DFT results

surface-hydroxylated m-ZrO2(-111) (4.5 OH_br/nm²), N atom (in C4H13N2Si; bonded to 2 C and Si) of the adsorbed product of the step O-H* + SiH(NMe2)3 → O-SiH(NMe2)2* + HNMe2, θ = 0.75 nm⁻²; HSE06 ΔSCF on r2SCAN+rVV10 geometries (remark: its lab check passed, but had no case like this; the product may have lower forms); N 1s core ionization energy (relative to the vacuum level of the surface with no adsorbate, calibrated using one experimental peak) 403.61 eV
β-Si3N4(0001) surface with 6.0 NH2 and 6.0 NH groups per nm², surface N atom (bonded to H and Si, and to Ta of the adsorbate; accepting an H bond from N, donating an H bond to N; level with the adsorbate-free surface's top heavy atom) beside the adsorbed product of the step N-Ta(NtBu)(NEt2)2* + NH3 → N-Ta(NtBu)(NH2)(NEt2)* + HNEt2 (earlier: Ta(NtBu)(NEt2)3 binds at N-H and loses NEt2 as HNEt2), θ = 0.67 nm⁻²; HSE06 ΔSCF on r2SCAN+rVV10 geometries (remark: its lab check passed, but had no case like this; the product may have lower forms); N 1s core ionization energy (relative to the vacuum level of the surface with no adsorbate, calibrated using one experimental peak) 400.82 eV; EB(N 1s) − EB(substrate N 1s) 0.39 eV
a-HfO2 (6.7 OH/nm²), N atom (bonded to 2 C and Mo; one of 2 alike) of intact adsorbed Mo(NMe2)4, θ = 0.84 nm⁻²; HSE06 ΔSCF on r2SCAN+rVV10 geometries (remark: its lab check passed, but had no case like this; one small patch, and a learned potential made the glass; a lower magnetic state wasn't used; at best metastable, as a reacted form is lower); N 1s core ionization energy (relative to the vacuum level of the surface with no adsorbate, calibrated using one experimental peak) 402.55 eV